Calculated properties

formula, symmetry, case, functional, remark, result
CdZn6Se3Te4, Cm, "Bi substituting for Te (site 2 of 4), 1 in 12", mBEEF, "doubtful: the moment doesn't fit the electron count, so bands are partly filled on this k-mesh", total spin moment ms of the cell 0.556 Bohr magnetons; largest single-site spin moment (m_max) 0.126 Bohr magnetons
TiAu5Zn4, P4/mmm, -, PBEsol+DMFT, -, calculated band gap 0.00 eV
KCu3Se2, C2/m, "neutral Se-site vacancy (VSe) (4-fold site), 36-atom simulation cell", HSE06, -, calculated widest DOS gap near the Fermi level EF 1.544 eV; calculated energy separation between the highest filled and lowest empty states 1.544 eV
RbMnO2, P-1, "neutral O-site vacancy (VO) (site 4 of 6), 24-atom cell, chemical potentials of the pure elements", PBEsol, "not the ground state; doubtful: the run may have ended in a false, metastable or unconverged electronic or spin state", formation enthalpy 4.16 eV
CuBSSe, Cc, "Br-for-S substitution (BrS), substitution level 1/10", vdW-DF2, -, total spin moment ms of the cell 1 Bohr magnetons; largest single-site spin moment (m_max) 0.304 Bohr magnetons
Ti4ZnN2, Cmcm, "neutral Ti on the Zn site (TiZn), 42-atom cell, chemical potentials of the pure elements", SevenNet-l3i5 (machine-learned potential), -, formation enthalpy 1.40 eV
La2GeI2, R-3m, "sheet, 1 layer", rVV10, -, E_vac − E_VBM 4.96 eV
PtPdSi, P4/nmm, "In-for-Si substitution (InSi), substitution level 1/8", r2SCAN+SOC, -, substitutional energy 0.39 eV
ordered BaAl0.5Ga1.5O4, P3, -, SOGGA11, doubtful: the cell and its end members may not have kept one structure, formation energy referenced to the P6322 phases of BaAl2O4 and BaGa2O4 -7.321 meV per atom
kaliochalcite (KH3Cu2S2O10), -, "neutral O-site vacancy (VO) (site 4 of 4), 36-atom simulation cell", PBEsol, "doubtful: the moment doesn't fit the electron count, so bands are partly filled on this k-mesh", calculated widest DOS gap near the Fermi level EF 3.047 eV; calculated energy separation between the highest filled and lowest empty states 0.000 eV
MnCo2Si, P4/mmm, "neutral Co-site vacancy (VCo), 32-atom simulation cell", GAM, "doubtful: the average over energy may be far from the value at the Fermi level itself, and can even change the other way", spin polarisation in the vicinity of the Fermi level 21.93 %
MgRu2Ge2, I4/mmm, "Mn-for-Ru substitution (MnRu), substitution level 1/10", PBEsol, -, average DOS within approximately ±0.4 eV of the Fermi level 0.469 states/eV per atom; spin polarisation in the vicinity of the Fermi level -17.51 %; total spin moment ms of the cell 2.358 Bohr magnetons; largest single-site spin moment (m_max) 2.648 Bohr magnetons
Cs6Fe2O5, Cm, "Ba substituting for Cs (18-fold site), 1 in 12", PBEsol, doubtful, total spin moment ms of the cell 0.401 Bohr magnetons; largest single-site spin moment (m_max) 2.919 Bohr magnetons
CsPbCl2Br, Cmmm, "Tl-for-Pb substitution (TlPb), substitution level 1/6", MACE-MPA-0 (machine-learned potential), -, substitutional energy 0.97 eV
ordered Ba0.5Sr0.5ZnO2, Amm2, -, MS1, doubtful, harmonic average of the effective mass of holes over crystal directions 1.342 m0
LaIr2O6, P-31m, -, SOGGA, -, calculated band gap 0.00 eV
YPo, Fm-3m, -, optPBE-vdW, -, average DOS within approximately ±0.4 eV of the Fermi level 0.698 states/eV per atom
Mg4AgCu, I422, -, r2SCAN+rVV10, -, volume 19.0 Å³/atom
ordered LiCdP0.5Sb0.5, R3m, "neutral Li-site vacancy (VLi) (4-fold site), 24-atom cell, chemical potentials of the pure elements", PBEsol+D3, doubtful: it includes the strain energy of another functional's geometry, formation enthalpy 1.60 eV
BaAs3, P21/c, "(010) surface, 3.9 Å film", r²SCAN, -, mean NN distance 2.653 Å; film thickness measured between the outermost atomic centers 4.129 Å; shortest interatomic distance 2.394 Å
Y3TaO7, Cmcm, "Hf-for-Ta substitution (HfTa), substitution level 1/4", r²SCAN, doubtful, substitutional energy 1.18 eV
Hf3Ti2NbO10, Cm, "neutral Hf-site vacancy (VHf) (site 1 of 3), 48-atom cell, chemical potentials of the pure elements", HSE06, doubtful: it includes the strain energy of another functional's geometry, formation enthalpy 1.42 eV
ScNb2B6, P-31m, "neutral Sc-site vacancy (VSc), 54-atom simulation cell", r²SCAN, -, average DOS within approximately ±0.4 eV of the Fermi level 0.185 states/eV per atom
Ti6RuCu5, Cmm2, -, PBEsol, -, incompressibility 151 GPa
(100)-oriented LaRuSn3 surface, I4mm, film 4.7 angstroms in thickness, r²SCAN, -, WF 3.95 eV
Rh2ZnGe, P4/mmm, -, HSE06, doubtful: it includes the strain energy of another functional's geometry, formation energy -0.67 eV atom⁻¹
LaAg4Al2, -, "thin (100)-oriented layer, ≈10-Å-thick layer, indices in the ordered crystal's lattice basis", PBEsol, -, lattice parameter a 5.416 Å; b 6.963 Å; mean NN distance 2.755 Å; out-of-plane distance between the outermost atoms 9.565 Å
ordered Mg0.2Cd0.4Hg0.4S, I-4m2, -, HSE06, -, lattice parameter a 4.153 Å; cell length c 29.07 Å; crystal density 5.369 g cm⁻³; mean NN distance 2.523 Å; shortest interatomic distance 2.461 Å
Ni5InP, P4/mmm, "neutral Ni-site vacancy (VNi) (12-fold site), 28-atom cell, chemical potentials of the pure elements", HSE06, doubtful: it includes the strain energy of another functional's geometry, formation enthalpy 0.77 eV
Ti3Mo2, -, "thin (0001)-oriented layer, thickness ≈ 9 Å, indexed as {111} in the underlying cubic cell, V substituted for the outermost Ti", PBEsol+SOC, -, average DOS within approximately ±0.2 eV of the Fermi level 1.166 states/eV per atom; largest single-site spin moment (m_max) 0.961 Bohr magnetons; max. abs. orbital moment on a single atom 0.025 Bohr magnetons
BaSiF6, Fm-3m, "neutral Ba-site vacancy (VBa), 32-atom simulation cell", PBEsol, -, total spin moment ms of the cell 2 Bohr magnetons; largest single-site spin moment (m_max) 0.188 Bohr magnetons
Ti4RhPd, P4/mmm, -, WC, -, average DOS within approximately ±0.4 eV of the Fermi level 0.742 states/eV per atom